| compound | space group | method | remark | formation energy [eV/atom] |
|---|---|---|---|---|
| SrZn2Bi2 | I4/mmm | DFT-PBEsol | - | -0.3 |
| Mg₂CoCd₃ | R3̄m, No. 166 | DFT-HSE06 | doubtful: it includes the strain energy of another functional's geometry | 0.0 |